DFT results

the second transition state in the aqueous oxidation of the Si-H bond of Si(GeH3)2(OH)-H (a cluster model of SiGe) by HO2⁻ (3 further explicit waters, etchant at 1 mol/L, multistep oxidation; at this point: H-O forms, Si-H breaks, O-O breaks and H transfer) was studied in ωB97M-V/SMD//B3LYP-D4 (remark: probably too high, as this functional overestimates saddles with a long O-O bond), where its Si-H Wiberg bond order (bond to the leaving group) equals 0.50, its IAO charge on the central Si atom equals 0.96 e and its IAO-derived partial atomic charge on the H being displaced equals -0.15 e.

the second transition state in the aqueous oxidation of the Si-H bond of Si(SiH3)F2-H (a cluster model of silicon) by H2O2 (3 further explicit waters, etchant at 1 mol/L, multistep oxidation; at this point: H-O forms, Si-H breaks, O-O breaks and H transfer) was studied in ωB97M-V/SMD//B3LYP-D4 (remark: probably too high, as this functional overestimates saddles with a long O-O bond), where its Si-H Wiberg bond order (bond to the leaving group) equals 0.53, its IAO charge on the central Si atom equals 1.40 e and its IAO-derived partial atomic charge on the H being displaced equals -0.17 e.

Within ωB97M-V/SMD//B3LYP-D4, the intermediate in the aqueous cleavage of the Si-H bond of Si(OH)3-H by water (3 further explicit waters, in pure water, associative path; at this point: adduct) is found to have a Si-H Wiberg bond order (bond to the leaving group) of 0.75, an IAO charge on the central Si atom of 1.63 e and an IAO-derived partial atomic charge on the H being displaced of -0.32 e.

Within ωB97M-V/SMD//B3LYP-D4, the second transition state in the aqueous oxidation of the Si-H bond of Si(GeH3)3-H (a cluster model of SiGe) by H2O2 (3 further explicit waters, etchant at 1 mol/L, multistep oxidation; at this point: H-O forms, Si-H breaks and O-O breaks) is found to have a Si-H Wiberg bond order (bond to the leaving group) of 0.70, an IAO charge on the central Si atom of 0.45 e and an IAO-derived partial atomic charge on the H being displaced of -0.11 e.

the first transition state in the aqueous cleavage of the Si-H bond of SiH(SiH3)2-H (a cluster model of silicon) by HF2⁻ (1 further explicit water, etchant at 1 mol/L, associative path; at this point: Si-F forms) was studied in ωB97M-V/SMD//B3LYP-D4, where its Si-H Wiberg bond order (bond to the leaving group) equals 0.83, its IAO charge on the central Si atom equals 0.32 e, its IAO-derived partial atomic charge on the H being displaced equals -0.24 e and its WBI(Si–F, forming) equals 0.16.

Within ωB97M-V/SMD//B3LYP-D4, the second transition state in the aqueous cleavage of the Si-H bond of Si(OSiH3)(SiH3)(OH)-H (a cluster model of silicon with oxygen) by OH⁻ (3 further explicit waters, etchant at 1 mol/L, associative path; at this point: Si-H breaks) is found to have a Si-H Wiberg bond order (bond to the leaving group) of 0.23, an IAO charge on the central Si atom of 1.44 e and an IAO-derived partial atomic charge on the H being displaced of -0.44 e.

the second intermediate in the aqueous cleavage of the Si-H bond of Si(NH2)3-H (a cluster model of hydrogen-rich nitride or polysilazane) by water (3 further explicit waters, in pure water, associative path; at this point: adduct) was studied in ωB97M-V/SMD//B3LYP-D4, where its Si-H Wiberg bond order (bond to the leaving group) equals 0.76, its IAO charge on the central Si atom equals 1.52 e and its IAO-derived partial atomic charge on the H being displaced equals -0.30 e.

the intermediate in the aqueous cleavage of the Si-H bond of Si(SiH3)2F-H (a cluster model of silicon) by OH⁻ (3 further explicit waters, etchant at 1 mol/L, associative path; at this point: adduct) was studied in ωB97M-V/SMD//B3LYP-D4, where its Si-H Wiberg bond order (bond to the leaving group) equals 0.90, its IAO charge on the central Si atom equals 0.75 e, its IAO-derived partial atomic charge on the H being displaced equals -0.17 e and its new-bond Si–O Wiberg index equals 0.53.

the intermediate in the aqueous cleavage of the Si-H bond of Si(GeH3)(SiH3)2-H (a cluster model of SiGe) by water (3 further explicit waters, in pure water, associative path; at this point: adduct) was studied in ωB97M-V/SMD//B3LYP-D4, where its Si-H Wiberg bond order (bond to the leaving group) equals 0.91, its IAO charge on the central Si atom equals 0.50 e, its IAO-derived partial atomic charge on the H being displaced equals -0.14 e and its new-bond Si–O Wiberg index equals 0.48.

Within ωB97M-V/SMD//B3LYP-D4, the first transition state in the aqueous oxidation of the Si-H bond of SiH-H on an edge of a ten-atom cage cut from silicon and capped with H, as on a (100) face (a cluster model of silicon) by HO2⁻ (3 further explicit waters, etchant at 1 mol/L, multistep oxidation; at this point: Si-O forms) is found to have a Si-H Wiberg bond order (bond to the leaving group) of 0.95, an IAO charge on the central Si atom of 0.34 e, an IAO-derived partial atomic charge on the H being displaced of -0.12 e and a WBI(Si–O, forming) of 0.11.

Within ωB97M-V/SMD//B3LYP-D4, the second transition state in the aqueous oxidation of the Si-H bond of Si(GeH3)(SiH3)(OH)-H (a cluster model of SiGe) by peracetic acid (3 further explicit waters, etchant at 1 mol/L, multistep oxidation; at this point: 2 H transfers) is found to have a Si-H Wiberg bond order (bond to the leaving group) of 0.88, an IAO charge on the central Si atom of 0.74 e and an IAO-derived partial atomic charge on the H being displaced of -0.17 e.

Within ωB97M-V/SMD//B3LYP-D4, the intermediate in the aqueous cleavage of the Si-H bond of SiH(SiH3)2-H (a cluster model of silicon) by HF2⁻ with NH4⁺ (3 further explicit waters, etchant at 1 mol/L, its parts already together, associative path; at this point: adduct) is found to have a Si-H Wiberg bond order (bond to the leaving group) of 0.91, an IAO charge on the central Si atom of 0.47 e, an IAO-derived partial atomic charge on the H being displaced of -0.17 e and a new-bond Si–F Wiberg index of 0.25.

the second transition state in the aqueous cleavage of the Si-H bond of Si(OSiH3)2(SiH3)-H (a cluster model of silicon's native oxide) by OH⁻ (3 further explicit waters, etchant at 1 mol/L, associative path; at this point: Si-H breaks and 2 H transfers) was studied in ωB97M-V/SMD//B3LYP-D4, where its Si-H Wiberg bond order (bond to the leaving group) equals 0.07, its IAO charge on the central Si atom equals 1.49 e and its IAO-derived partial atomic charge on the H being displaced equals -0.47 e.

the second intermediate in the aqueous cleavage of the Si-H bond of Si(GeH3)2F-H (a cluster model of SiGe) by HF2⁻ (3 further explicit waters, etchant at 1 mol/L, associative path; at this point: adduct) was studied in ωB97M-V/SMD//B3LYP-D4, where its Si-H Wiberg bond order (bond to the leaving group) equals 0.78, its IAO charge on the central Si atom equals 1.14 e and its IAO-derived partial atomic charge on the H being displaced equals -0.28 e.

Within ωB97M-V/SMD//B3LYP-D4, the first transition state in the aqueous cleavage of the Si-H bond of Si(OSiH3)3-H (a cluster model of silicon's native oxide) by HF (3 further explicit waters, etchant at 1 mol/L, associative path; at this point: Si-F forms and H transfer) is found to have a Si-H Wiberg bond order (bond to the leaving group) of 0.84, an IAO charge on the central Si atom of 1.64 e, an IAO-derived partial atomic charge on the H being displaced of -0.21 e and a WBI(Si–F, forming) of 0.25.

Within ωB97M-V/SMD//B3LYP-D4, the first transition state in the aqueous cleavage of the Si-H bond of SiH(SiH3)2-H (a cluster model of silicon) by F⁻ (1 further explicit water, etchant at 1 mol/L, associative path; at this point: Si-F forms) is found to have a Si-H Wiberg bond order (bond to the leaving group) of 0.94, an IAO charge on the central Si atom of 0.37 e, an IAO-derived partial atomic charge on the H being displaced of -0.14 e and a WBI(Si–F, forming) of 0.15.

the first transition state in the aqueous oxidation of the Si-H bond of Si(SiH3)F2-H (a cluster model of silicon) by peracetic acid (3 further explicit waters, etchant at 1 mol/L, multistep oxidation; at this point: Si-O forms and H transfer) was studied in ωB97M-V/SMD//B3LYP-D4, where its Si-H Wiberg bond order (bond to the leaving group) equals 0.86, its IAO charge on the central Si atom equals 1.31 e, its IAO-derived partial atomic charge on the H being displaced equals -0.20 e and its WBI(Si–O, forming) equals 0.30.

Within ωB97M-V/SMD//B3LYP-D4, the second transition state in the aqueous oxidation of the Si-H bond of Si(OSiH3)(SiH3)2-H (a cluster model of silicon's native oxide) by H2O2 (3 further explicit waters, etchant at 1 mol/L, multistep oxidation; at this point: H-O forms, Si-H breaks, O-O breaks and H transfer) is found to have a Si-H Wiberg bond order (bond to the leaving group) of 0.58, an IAO charge on the central Si atom of 0.86 e and an IAO-derived partial atomic charge on the H being displaced of -0.19 e.

Within ωB97M-V/SMD//B3LYP-D4, the first transition state in the aqueous cleavage of the Si-H bond of Si(SiH3)2(OH)-H (a cluster model of silicon) by OH⁻ (3 further explicit waters, etchant at 1 mol/L, associative path; at this point: Si-O forms) is found to have a Si-H Wiberg bond order (bond to the leaving group) of 0.83, an IAO charge on the central Si atom of 0.72 e, an IAO-derived partial atomic charge on the H being displaced of -0.23 e and a WBI(Si–O, forming) of 0.17.

the first transition state in the aqueous oxidation of the Si-H bond of Si-H on the dimer of a nine-atom cage cut from Si(100) and capped with H (a cluster model of silicon) by H2O2 (3 further explicit waters, etchant at 1 mol/L, multistep oxidation; at this point: Si-O forms and 2 H transfers) was studied in ωB97M-V/SMD//B3LYP-D4, where its Si-H Wiberg bond order (bond to the leaving group) equals 0.91, its IAO charge on the central Si atom equals 0.25 e, its IAO-derived partial atomic charge on the H being displaced equals -0.13 e and its WBI(Si–O, forming) equals 0.22.

the intermediate in the aqueous oxidation of the Si-H bond of Si-H on the dimer of a nine-atom cage cut from Si(100) and capped with H (a cluster model of silicon) by H2O2 (3 further explicit waters, etchant at 1 mol/L, multistep oxidation; at this point: adduct) was studied in ωB97M-V/SMD//B3LYP-D4, where its Si-H Wiberg bond order (bond to the leaving group) equals 0.89, its IAO charge on the central Si atom equals 0.36 e, its IAO-derived partial atomic charge on the H being displaced equals -0.14 e and its new-bond Si–O Wiberg index equals 0.32.

the second transition state in the aqueous oxidation of the Si-H bond of SiH2F-H by HO2⁻ (3 further explicit waters, etchant at 1 mol/L, multistep oxidation; at this point: H-O forms, Si-H breaks, O-O breaks and H transfer) was studied in ωB97M-V/SMD//B3LYP-D4 (remark: probably too high, as this functional overestimates saddles with a long O-O bond), where its Si-H Wiberg bond order (bond to the leaving group) equals 0.53, its IAO charge on the central Si atom equals 1.20 e and its IAO-derived partial atomic charge on the H being displaced equals -0.16 e.

the intermediate in the aqueous oxidation of the Si-H bond of Si(OH)2F-H by peracetic acid (3 further explicit waters, etchant at 1 mol/L, multistep oxidation; at this point: adduct) was studied in ωB97M-V/SMD//B3LYP-D4, where its Si-H Wiberg bond order (bond to the leaving group) equals 0.82, its IAO charge on the central Si atom equals 1.68 e and its IAO-derived partial atomic charge on the H being displaced equals -0.26 e.

the first transition state in the aqueous cleavage of the Si-H bond of SiH(SiH3)2-H (a cluster model of silicon) by water (helped by HF) (3 further explicit waters, etchant at 1 mol/L, associative path; at this point: Si-O forms and H transfer) was studied in ωB97M-V/SMD//B3LYP-D4, where its Si-H Wiberg bond order (bond to the leaving group) equals 0.68, its IAO charge on the central Si atom equals 0.39 e, its IAO-derived partial atomic charge on the H being displaced equals -0.28 e and its WBI(Si–O, forming) equals 0.29.